Calculated properties

Compound  Space group  System  Theory  Remark  Result
amorphous InGaZnO<sub>4</sub> quenched at 270 K/ps  -  In atom (bonded to 5 O; to 6 O without the defect; 3.82 Å from the defect) at an O vacancy (charge +2; the missing O was bonded to 2 In and 1 Ga; nearest metals Ga at 2.1 Å, In at 2.4 Å, In at 2.8 Å, Ga at 3.5 Å and In at 3.8 Å)  r²SCAN  such values missed their lab check, which had only other elements; a learned potential made the glass; includes a lasting rearrangement of the glass  quadrupole coupling constant C_Q of ¹¹⁵In 292 MHz; quadrupolar asymmetry parameter η<sub>Q</sub> 0.53
GaAs  F-43m  antiphase boundary on (110), laterally shifted from the ideal geometry, p = 10×10²⁰ cm⁻³  PBEsol on r²SCAN geometries  not checked against measurements  planar fault energy 358 mJ/m²
freestanding HfO<sub>2</sub> membrane with (001) faces and 6 cation layers, derived from the polar oIII polymorph (Pca2_1)  -  P ∥ c, 1×2 supercell of area 52 Å², 2 OH⁻/H⁺ adsorbate pairs on the +/− polar faces, 2 In on Hf sites plus 1 V_O, dopants in the first cation layer at the + face  r²SCAN on r²SCAN+rVV10 geometries  not checked against measurements; includes a lasting rearrangement of the host; sensitive to the arrangement of H  E<sub>vac</sub> offset change vs. undoped film (P+ face minus P− face) 0.70 eV
3C-SiC  F-43m  Au dopant on a Si site (Au<sub>Si</sub>), defect conc. 1E20/cm³, zero charge, 3 unpaired e⁻  HSE06 (partly with r²SCAN force constants) + T-matrix and Boltzmann transport  the same calculation in r2SCAN missed its lab check; leaves out scattering by the defect's spin or reorientation; from a small supercell, whose images affect the defect strongly  lattice thermal conductivity at 300 K with a boundary scattering length of 20 nm 31.1 W/m·K; lattice thermal conductivity at 300 K with a boundary scattering length of 100 nm 70.0 W/m·K; lattice thermal conductivity at 300 K with a boundary scattering length of 1000 nm 112 W/m·K
the reaction Ru(Cp)* → Ru(cyclo[CCHCHCHCH])* + H* on Ru/Si-terminated CsCl-type RuSi(110)  -  -  optB88-vdW//rev-vdW-DF2  the same calculation in rev-vdW-DF2 missed its lab check  intrinsic activation energy of the surface step, from the adsorbed reactant 1.60 eV
gaseous WBr3  -  name: tungsten tribromide  ωB97M-V//ωB97X-D3(BJ)  -  spin degeneracy of the electronic ground state 4
non-crystalline Al<sub>2</sub>O<sub>3</sub> layer over a non-crystalline In<sub>3</sub>GaZn<sub>2</sub>O<sub>8</sub> underlayer  -  mean line of the regular Ga atoms inside the amorphous In3GaZn2O8 in a stack  r²SCAN ΔSCF on HSE06 geometries  one small model of the interface  ΔE<sub>B</sub>(Ga 2p) relative to GaCl<sub>3</sub>(g) (solid from E<sub>VBM</sub> of a-In<sub>3</sub>GaZn<sub>2</sub>O<sub>8</sub>, gas from E<sub>vac</sub>) -10.17 eV
reaction SiClN(CH3)2* → SiN(CH3)2* + Cl* on Si-terminated ZrSi2(021) (axes c < a < b)  -  -  optB88-vdW//rev-vdW-DF2  the same calculation in rev-vdW-DF2 missed its lab check; the barrier may be too low, as DFT didn't follow the whole path  intrinsic activation energy of the surface step, from the adsorbed reactant 0.19 eV
bixbyite In<sub>2</sub>O<sub>3</sub>  Ia-3  Si-N pair (Si<sub>In</sub>–N<sub>O</sub>), charge +3, spin 1/2, on the In site with 6 O at a mean 2.19 Å, about C1 symmetry, nucleus: In with 6 O at 2.11 to 2.35 Å, 3.22 Å from the atom with the most spin  HSE06  -  NQCC of ¹¹⁵In 234 MHz; electric field gradient asymmetry parameter 0.28; Voronoi spin population of the atom 0.006 electrons; l = 0 projected spin population in the atom's PAW sphere 0.002 electrons; site-projected net spin of p character (PAW sphere) 0.003 electrons; integrated d spin density inside the atomic PAW sphere 0.002 electrons
clean RuAl(110)  -  O atom (bonded to 2 Al and 2 Ru of the surface) of reacted NO (split into N (on Al and Ru) and O (on Al and Ru)), 1.00 nm⁻² coverage  PBEsol ΔSCF on r²SCAN+rVV10 geometries  its lab check passed, but had no case like this; other products may be lower  binding energy E<sub>b</sub> of the oxygen 1s level with respect to the Fermi energy after calibration to one experimental line 529.81 eV
reactant complex of the gas-phase protolysis Ir(acac)(CO)2 + CH3OH → Ir(CH3O)(CO)2 + Hacac  -  singlet; Hacac: acetylacetone (enol), acac: acetylacetonate  ωB97X-D3(BJ)  -  S − S(separated reactants) at 298 K and 1 bar -145.2 J/(mol K); Hirshfeld charge of the first reactant fragment -0.13 e
B27 TiSi  -  r2SCAN-relaxed structure, b < c < a  LAK  -  ballistic conductance per unit area across the (111) plane 0.239 ×10¹⁵ S/m²
zinc blende GaP  -  W dopant on a Ga site (W<sub>Ga</sub>), defect conc. 1E20/cm3, q = +1, 2 unpaired e⁻, excl. free-carrier scattering  PBEsol (partly with r²SCAN force constants) + T-matrix and Boltzmann transport  the same calculation in r2SCAN missed its lab check on dopants that give free carriers; the defect's scattering is probably a little low; leaves out scattering by the defect's spin or reorientation; from a small supercell, whose images affect the defect strongly  phonon thermal conductivity at 300 K with defect-induced force-constant changes but no mass difference 58.0 W/m·K
gas-phase dissociative electron attachment e⁻ + Ti(NEt2) → Ti⁻ + NEt2  -  -  ωB97M-V//ωB97X-D3(BJ)  not checked against measurements; unsure, as CCSD(T) disagrees; a ground state's spin is unsure  thermochemical threshold E<sub>th</sub>(0 K) 2.60 eV
anion dissociation (IrFCl⁻ → IrCl + F⁻, gas phase)  -  -  ωB97M-V//ωB97X-D3(BJ)  not checked against measurements  dissociation energy D_0 4.06 eV
m-phase Hf<sub>0.5</sub>Zr<sub>0.5</sub>O<sub>2</sub> (P21/c) with a cerium content of 6.25% of all cations  -  ε<sub>xx</sub> = ε<sub>yy</sub> = 0% referred to the polar phase's (001) plane, this phase's own lowest-energy orientation, one SQS realization, Hf<sub>15</sub>Zr<sub>15</sub>Ce<sub>2</sub>O<sub>64</sub>  LDA  not checked against measurements  min(a<sub>pc</sub>, b<sub>pc</sub>, c<sub>pc</sub>) 5.025 angstrom; intermediate pseudo-cubic cell parameter 5.215 angstrom; longest pseudocubic lattice parameter 5.246 angstrom
ZnF<sub>2</sub> (110)  -  reaction Zn* + 2 F* + SiBr4(g) → Zn vacancy + ZnFBr(g) + SiFBr3(g) at a top Zn atom (originally bonded to 5 F), 1.65 nm^2 surface supercell  HSE06-D3(BJ)//r²SCAN+rVV10  r2SCAN+rVV10 missed its lab check on which materials etch  overall reaction energy per atom removed 2.26 eV
amorphous In-Zn-O with In:Zn = 1:2  -  O atom (of a hydroxyl; neighbours Zn at 1.98 Å (which has 4 O), Zn at 2.10 Å (5 O), Zn at 2.14 Å (5 O); H at 0.986 Å; 0.99 Å from the defect) at interstitial H (charge -1; as a hydroxyl; nearest metals Zn at 2.3 Å, Zn at 2.6 Å, Zn at 2.6 Å, Zn at 2.6 Å and Zn at 2.7 Å)  r²SCAN  such values missed their lab check; a learned potential made the glass; it may ionize in a larger cell; metals trap two of the electrons, and in HSE06 such forms are almost never as stable as charge +1; the sign means little, as η is near 1  oxygen-17 quadrupolar coupling C_Q -4.94 MHz; quadrupolar asymmetry parameter η<sub>Q</sub> 0.93
amorphous Si<sub>3</sub>N<sub>4</sub> with surface densities of 4.3 NH<sub>2</sub> and 4.3 NH per nm²  -  methoxo(methyl)bis(methylcyclopentadienyl)hafnium adsorbed, simulation cell cross-section 1.16 nm²  r²SCAN+rVV10  one patch of a glass that a learned potential made; the slab has a lower form  change in surface dipole moment per simulation cell upon adsorption (positive when its positive end faces outward) 0.18 e Å; adsorption-energy ZPE correction 0.05 eV; harmonic entropy change of adsorption, ΔS<sub>ads</sub>(250 °C, 1 bar) -227 J/(mol K)
CuAu-I GaAlAs<sub>2</sub>  -  C dopant on an Al site (C<sub>Al</sub>), chemically ordered alloy  DD-RSH-CAM  -  minimum C–As interatomic distance in charge state +1 2.09 angstrom; carbon displacement from the lattice site in the +1 charge state 0.00 angstrom; minimum C–As interatomic distance in charge state 0 2.14 angstrom; carbon displacement from the lattice site in the 0 charge state 0.01 angstrom; minimum C–As interatomic distance in charge state -1 1.99 angstrom; carbon displacement from the lattice site in the -1 charge state 1.16 angstrom
reaction Ru(PhEt)* → Ru(cyclo[C(CHCH3)CHCHCHCHCH])* + H* on Ru(0001)  -  PhEt: ethylbenzene  harmonic transition-state theory on r²SCAN+rVV10//rev-vdW-DF2  the same calculation in rev-vdW-DF2 missed its lab check on barriers  log10 k<sub>fwd</sub> (s⁻¹) at 200 °C 6.1; log10 k<sub>fwd</sub> (s⁻¹) at 300 °C 7.2; log10 k<sub>fwd</sub> (s⁻¹) at 400 °C 8.0; base-10 logarithm of the per-site reverse rate constant in s⁻¹ at 300 °C and unit coverages 0.1
gaseous Fe(CO)4(PH3)  -  name: tetracarbonyl(phosphine)iron  ωB97M-V//ωB97X-D3(BJ)  -  iron 3d content of the orbital vacated by vertical electron removal 58 %; carbon 2p content of the orbital vacated by vertical electron removal 18 %; oxygen 2p content of the orbital vacated by vertical electron removal 14 %; root-mean-square radius of the orbital emptied on vertical ionisation 1.6 angstrom
interstitial H in amorphous In-Ga-Zn oxide (In:Ga:Zn = 2:1:3)  -  162-atom sample no. 7  r²SCAN + transition-state theory  a learned potential made the glass; the activation energy is too high, to judge by measurements  Arrhenius activation energy of the defect diffusivity (q = +1, 100–400 °C) 1.20 eV; log D<sub>0</sub> (base 10, D<sub>0</sub> in cm²/s) from the Arrhenius relation D = D<sub>0</sub> exp(-E<sub>a</sub>/kT), q = +1, 100 to 400 °C -1.5
[CuF<sub>3</sub>]²⁻(aq)  -  distorted T-shaped, singlet  ωB97M-V/SMD//B3LYP-D4 with no outer waters  -  orbital energy of the HOMO -7.525 eV; LUMO level (possibly a diffuse orbital) 0.988 eV; continuum solvation energy -940.1 kJ/mol; dipole moment (origin at the center of mass) 4.88 D
OH-terminated α-cristobalite SiO<sub>2</sub>(101) bearing 4.9 single Si–OH groups per square nanometer  -  O atom (in C2F3O2; bonded to C, and to Si of the surface) of the adsorbed product of the step OH* + CF3COOH → O2CCF3* + H2O, 0.61 nm⁻² coverage  r²SCAN ΔSCF on r²SCAN+rVV10 geometries  its lab check passed, but had no case like this; the product may have lower forms  binding energy E<sub>b</sub> of the oxygen 1s level with respect to the vacuum level of the surface without adsorbates (calibrated to one measured line) 539.56 eV; O 1s BE shift from the substrate signal 1.59 eV; initial-state contribution to the substrate-referenced oxygen 1s binding-energy shift 1.48 eV; final-state component of the O 1s CLS (referenced to the substrate line) 0.11 eV
Al5Mo  R-3c  -  TASK  not checked against measurements  combined area of the spin-up and spin-down Fermi surfaces 14.3 Å⁻²; average carrier speed at the Fermi level 7.26 ×10⁵ m/s; N(E<sub>F</sub>) 0.233 states/(eV atom)
interstitial hydrogen in amorphous gallium zinc oxide (Ga:Zn = 1:2)  -  -1 charge state, H–Ga bond length 1.52 Å, shortest H···O distance 2.26 Å  r²SCAN  a learned potential made the glass; this method's wavenumbers just missed their lab check  harmonic ν<sub>max</sub> of H 2093 cm-1; H Bader charge -0.33 e
anatase TiO<sub>2</sub>  -  Al dopant on a Ti site (Al<sub>Ti</sub>), defect charge +1, total spin 1, approximate point group Cs  HSE06  a lower, rearranged state exists  N↑ − N↓ summed over all Al atoms -0.01 electrons; N↑ − N↓ summed over all O atoms 2.12 electrons; N↑ − N↓ summed over all Ti atoms -0.10 electrons
surface reaction IrCl(CO)<sub>2</sub>* → Ir(CO)<sub>2</sub>* + Cl* on the Si-terminated IrSi(011) surface (axes b < a < c)  -  -  r²SCAN+rVV10//rev-vdW-DF2  this method puts whole depositions too far uphill  reaction energy for separately adsorbed reactants and products -0.76 eV
cyclo[CH(SiCl<sub>3</sub>)CHCHCHCH]* decomposition to adsorbed cyclopentadienyl and SiCl<sub>3</sub>* over Ni-terminated δ-Ni<sub>2</sub>Si(100) (indexed with b < a < c)  -  -  optB88-vdW//rev-vdW-DF2  the same calculation in rev-vdW-DF2 missed its lab check  intrinsic activation energy of the surface step, from the adsorbed reactant 1.24 eV; transition-state energy referenced to the vapor-phase reactant -0.95 eV
wurtzite GaN with Sc on 33.3% of the cation sites  -  (0001) film at -3% biaxial strain, one quasi-random Ga32Sc16N48 cell  LDA  the same calculation in r2SCAN+rVV10 missed its lab check  ordinary component of the high-frequency dielectric tensor, E ⊥ c 6.09; high-frequency relative permittivity ε<sub>∞</sub> along c 6.32
Ti(CH3CH(CH3)O)4 adsorbed on Si-terminated C54-TiSi2(111) precovered with 17.6 Ti per nm²  -  cell cross-section 1.82 nm^2  r²SCAN+rVV10//rev-vdW-DF2  the same calculation in rev-vdW-DF2 missed its lab check on clean surfaces; may include the slab's own magnetism; an adsorbed state may be short-lived  adsorption energy E<sub>ads</sub> (negative = bound) -5.63 eV; ΔE<sub>ads</sub> relative to the clean surface (positive = weaker adsorption) -3.63 eV